Simulation summary

HSE06 on r2SCAN geometries run on a-InGaZnO (In:Ga:Zn = 2:1:1), O atom (bonded to 3 In and 1 Ga at 2.05 to 2.23 Å), non-defective cell, melt-quench realization 8 (remark: such values missed their lab check; a learned potential made the glass) finished: quadrupole coupling C_Q of ¹⁷O = 3.22 MHz
LAK on r2SCAN geometries run on a-InGaZnO (In:Ga:Zn = 3:1:1), O atom (bonded to 2 In and 1 Ga; 3.26 Å from the defect) at an O vacancy with one H 3.9 Å away (charge -1; as H on metal; the missing O was bonded to 2 In and 1 Zn; the metals nearest to the vacant site are Ga at 1.1 Å, Zn at 1.8 Å, Zn at 2.0 Å, In at 3.3 Å and Zn at 3.4 Å) (remark: such values missed their lab check; a learned potential made the glass; it may ionize in a larger cell; metals trap two of the electrons, and in HSE06 such forms are almost never as stable as charge +1) finished: quadrupole coupling C_Q of ¹⁷O = -3.49 MHz
DFT-r2SCAN run on indium gallium oxide (amorphous, 1 In per 2 Ga), O atom (bonded to 2 In and 1 Ga; 3.02 Å from the defect) at an O vacancy (charge +2; the missing O was bonded to 2 In and 1 Ga; nearest metals In at 2.1 Å, Ga at 2.2 Å, In at 2.5 Å, In at 2.9 Å and In at 3.1 Å) (remark: such values missed their lab check; a learned potential made the glass; includes a lasting rearrangement of the glass) finished: quadrupole coupling C_Q of ¹⁷O = 6.24 MHz, field-gradient asymmetry η = 0.59
DFT-r2SCAN run on indium zinc oxide (amorphous, 1 In per 2 Zn), O atom (bonded to 4 Zn; 3.30 Å from the defect) at an O vacancy (charge +2; the missing O was bonded to 1 In and 3 Zn; nearest metals Zn at 1.8 Å, In at 2.5 Å, Zn at 2.5 Å, Zn at 2.6 Å and In at 3.3 Å) (remark: such values missed their lab check; a learned potential made the glass; includes a lasting rearrangement of the glass; the sign means little, as η is near 1) finished: quadrupole coupling C_Q of ¹⁷O = 1.84 MHz, field-gradient asymmetry η = 0.91
DFT-r2SCAN run on indium zinc oxide (amorphous, 1 In per 5 Zn), O atom (bonded to 1 In and 3 Zn; 2.69 Å from the defect) at an O vacancy holding two H (charge 0; as two H on metals; the missing O was bonded to 2 In and 2 Zn; nearest metals Zn at 2.1 Å, Zn at 2.1 Å, In at 2.2 Å, In at 2.8 Å and Zn at 3.2 Å) (remark: such values missed their lab check; a learned potential made the glass; the sign means little, as η is near 1) finished: quadrupole coupling C_Q of ¹⁷O = -1.49 MHz, field-gradient asymmetry η = 0.97
DFT-r2SCAN run on a-InGaZnO (In:Ga:Zn = 2:1:2), O atom (bonded to 3 In; 3.17 Å from the defect) at an O vacancy holding two H (charge +2; as one H on metal and a hydroxyl; the missing O was bonded to 1 In, 1 Ga and 1 Zn; nearest metals Ga at 1.7 Å, In at 2.3 Å, Zn at 2.4 Å, In at 3.3 Å and Zn at 3.4 Å) (remark: such values missed their lab check; a learned potential made the glass) finished: quadrupole coupling C_Q of ¹⁷O = 3.35 MHz, field-gradient asymmetry η = 0.73
LAK on r2SCAN geometries run on amorphous Ga-Zn oxide (Ga:Zn = 2:1), O atom (bonded to 3 Ga; to 2 Ga and 1 Zn without the defect; 2.86 Å from the defect) at an O vacancy (charge 0; the missing O was bonded to 3 Ga; nearest metals Ga at 1.4 Å, Ga at 1.9 Å, Ga at 2.7 Å, Zn at 3.2 Å and Ga at 3.5 Å) (remark: such values missed their lab check; a learned potential made the glass) finished: quadrupole coupling C_Q of ¹⁷O = 4.88 MHz
LAK on r2SCAN geometries run on low-density a-InGaZnO4 model with ρ = 4.75 g·cm⁻³, O atom (bonded to 1 Ga and 2 Zn; 2.82 Å from the defect) at an O vacancy holding one H (charge -1; as H on metal; the missing O was bonded to 3 In; nearest metals In at 1.7 Å, In at 1.7 Å, In at 2.2 Å, Zn at 3.1 Å and Zn at 3.3 Å) (remark: such values missed their lab check; a learned potential made the glass; it may ionize in a larger cell; metals trap two of the electrons, and in HSE06 such forms are almost never as stable as charge +1) finished: quadrupole coupling C_Q of ¹⁷O = 5.11 MHz
LAK on r2SCAN geometries run on indium zinc oxide (amorphous, 2 In per 1 Zn), O atom (bonded to 1 In and 3 Zn; 3.48 Å from the defect) at an O vacancy (charge 0; the missing O was bonded to 1 In and 2 Zn; nearest metals Zn at 1.7 Å, In at 1.8 Å, Zn at 2.4 Å, In at 3.5 Å and In at 3.5 Å) (remark: such values missed their lab check; a learned potential made the glass; includes a lasting rearrangement of the glass) finished: quadrupole coupling C_Q of ¹⁷O = -3.32 MHz
LAK on r2SCAN geometries run on a-InGaZnO (In:Ga:Zn = 3:2:1), O atom (bonded to 2 In and 2 Ga; 2.61 Å from the defect) at interstitial H (charge -1; as H on metal; nearest metals In at 1.8 Å, Ga at 2.5 Å, Zn at 2.7 Å, In at 3.0 Å and Ga at 3.1 Å) (remark: such values missed their lab check; a learned potential made the glass; usually not the lowest form at this charge; the sign means little, as η is near 1) finished: quadrupole coupling C_Q of ¹⁷O = 2.53 MHz
DFT-r2SCAN run on a-In2O3, O atom (bonded to 4 In; 3.77 Å from the defect) at an O vacancy (charge +2; the missing O was bonded to 3 In; nearest metals In at 2.1 Å, In at 2.2 Å, In at 2.4 Å, In at 2.8 Å and In at 3.3 Å) (remark: such values missed their lab check; a learned potential made the glass) finished: quadrupole coupling C_Q of ¹⁷O = -1.36 MHz, field-gradient asymmetry η = 0.78
DFT-r2SCAN run on gallium zinc oxide (amorphous, 1 Ga per 5 Zn), O atom (bonded to 1 Ga and 3 Zn at 1.95 to 2.11 Å), non-defective cell, melt-quench realization 3 (remark: such values missed their lab check; a learned potential made the glass) finished: quadrupole coupling C_Q of ¹⁷O = 2.01 MHz, field-gradient asymmetry η = 0.64
HSE06 on r2SCAN geometries run on indium gallium oxide (amorphous, 1 In per 5 Ga), O atom (bonded to 1 In and 2 Ga; 3.86 Å from the defect) at interstitial H (charge -1; as H on metal; nearest metals In at 1.8 Å, In at 2.0 Å, Ga at 2.8 Å, Ga at 2.8 Å and In at 3.2 Å) (remark: such values missed their lab check; a learned potential made the glass; usually not the lowest form at this charge; includes a lasting rearrangement of the glass) finished: quadrupole coupling C_Q of ¹⁷O = 6.79 MHz
DFT-r2SCAN run on a-InGaZnO (In:Ga:Zn = 5:1:6), O atom (bonded to 2 In and 2 Zn; to 2 In and 1 Zn without the defect; 2.79 Å from the defect) at an O vacancy (charge 0; the missing O was bonded to 2 In and 2 Zn; nearest metals In at 1.7 Å, Zn at 1.7 Å, In at 2.4 Å, Zn at 2.7 Å and Zn at 3.1 Å) (remark: such values missed their lab check; a learned potential made the glass) finished: quadrupole coupling C_Q of ¹⁷O = 4.31 MHz, field-gradient asymmetry η = 0.29
LAK on r2SCAN geometries run on amorphous Ga-Zn oxide (Ga:Zn = 1:2), O atom (bonded to 2 Ga and 1 Zn; 2.97 Å from the defect) at interstitial H (charge -1; as a hydroxyl; nearest metals Zn at 2.5 Å, Ga at 2.5 Å, Zn at 2.6 Å, Ga at 2.7 Å and Zn at 2.8 Å) (remark: such values missed their lab check; a learned potential made the glass; it may ionize in a larger cell; metals trap two of the electrons, and in HSE06 such forms are almost never as stable as charge +1) finished: quadrupole coupling C_Q of ¹⁷O = 5.44 MHz
LAK on r2SCAN geometries run on indium zinc oxide (amorphous, 1 In per 1 Zn), O atom (bonded to 2 In and 2 Zn; 3.84 Å from the defect) at interstitial H (charge +1; as a hydroxyl; nearest metals In at 2.6 Å, Zn at 2.6 Å, In at 2.6 Å, In at 2.7 Å and In at 3.2 Å) (remark: such values missed their lab check; a learned potential made the glass) finished: quadrupole coupling C_Q of ¹⁷O = 1.99 MHz
HSE06 on r2SCAN geometries run on a-InGaZnO (In:Ga:Zn = 4:1:1), O atom (bonded to 2 In and 1 Ga; 3.83 Å from the defect) at an O vacancy (charge +2; the missing O was bonded to 2 In and 1 Zn; nearest metals Zn at 1.9 Å, In at 1.9 Å, In at 2.3 Å, In at 3.1 Å and In at 3.2 Å) (remark: such values missed their lab check; a learned potential made the glass) finished: quadrupole coupling C_Q of ¹⁷O = 5.56 MHz
HSE06 on r2SCAN geometries run on a-InGaZnO (In:Ga:Zn = 1:1:2), O atom (bonded to 1 In, 2 Ga and 1 Zn; to 1 In and 2 Ga without the defect; 3.40 Å from the defect) at an O vacancy holding one H (charge -1; as H on metal; the missing O was bonded to 1 In, 1 Ga and 2 Zn; nearest metals In at 1.7 Å, Zn at 2.1 Å, Zn at 2.2 Å, Ga at 2.6 Å and Ga at 3.5 Å) (remark: such values missed their lab check; a learned potential made the glass; metals trap two of the electrons, and in HSE06 such forms are almost never as stable as charge +1) finished: quadrupole coupling C_Q of ¹⁷O = 3.13 MHz
DFT-r2SCAN run on a-InGaZnO (In:Ga:Zn = 4:2:3), O atom (bonded to 2 In and 1 Zn; 3.16 Å from the defect) at an O vacancy (charge +2; the missing O was bonded to 1 In, 1 Ga and 1 Zn; nearest metals In at 2.3 Å, Zn at 2.7 Å, Zn at 2.7 Å, Ga at 3.2 Å and Ga at 3.4 Å) (remark: such values missed their lab check; a learned potential made the glass; includes a lasting rearrangement of the glass) finished: quadrupole coupling C_Q of ¹⁷O = -3.21 MHz, field-gradient asymmetry η = 0.71
DFT-r2SCAN run on a-InGaZnO (In:Ga:Zn = 10:1:1), O atom (bonded to 4 In at 2.13 to 2.28 Å) (the lower in coupling of 2 such), non-defective cell, melt-quench realization 6 (remark: such values missed their lab check; a learned potential made the glass) finished: quadrupole coupling C_Q of ¹⁷O = -1.82 MHz, field-gradient asymmetry η = 0.46
HSE06 on r2SCAN geometries run on a-InGaZnO (In:Ga:Zn = 1:3:2), O atom (bonded to 1 In and 3 Zn; to 1 In and 2 Zn without the defect; 3.81 Å from the defect) at interstitial H (charge -1; as a hydroxyl; nearest metals Zn at 2.4 Å, Zn at 2.4 Å, Zn at 2.4 Å, Ga at 2.6 Å and In at 2.7 Å) (remark: such values missed their lab check; a learned potential made the glass; metals trap two of the electrons, and in HSE06 such forms are almost never as stable as charge +1; includes a lasting rearrangement of the glass) finished: quadrupole coupling C_Q of ¹⁷O = -3.09 MHz
HSE06 on r2SCAN geometries run on indium zinc oxide (amorphous, 1 In per 3 Zn), O atom (bonded to 2 In and 2 Zn; 2.98 Å from the defect) at interstitial H (charge +1; as a hydroxyl; nearest metals Zn at 2.3 Å, Zn at 2.4 Å, In at 2.6 Å, In at 2.8 Å and In at 2.9 Å) (remark: such values missed their lab check; a learned potential made the glass) finished: quadrupole coupling C_Q of ¹⁷O = -2.34 MHz
DFT-r2SCAN run on a-InGaZnO (In:Ga:Zn = 1:4:1), O atom (bonded to 2 In, 1 Ga and 1 Zn; 3.54 Å from the defect) at an O vacancy (charge +2; the missing O was bonded to 3 Ga; nearest metals Ga at 2.4 Å, Ga at 2.7 Å, Ga at 2.9 Å, Ga at 3.3 Å and Ga at 3.5 Å) (remark: such values missed their lab check; a learned potential made the glass; the sign means little, as η is near 1) finished: quadrupole coupling C_Q of ¹⁷O = -2.11 MHz, field-gradient asymmetry η = 0.90
LAK on r2SCAN geometries run on amorphous In-Ga oxide (In:Ga = 1:1), O atom (bonded to 1 In and 2 Ga; 3.74 Å from the defect) at an O vacancy holding one H (charge +1; as H on metal; the missing O was bonded to 1 In and 2 Ga; nearest metals Ga at 1.9 Å, In at 2.3 Å, Ga at 2.8 Å, In at 3.5 Å and In at 3.6 Å) (remark: such values missed their lab check; a learned potential made the glass) finished: quadrupole coupling C_Q of ¹⁷O = 3.74 MHz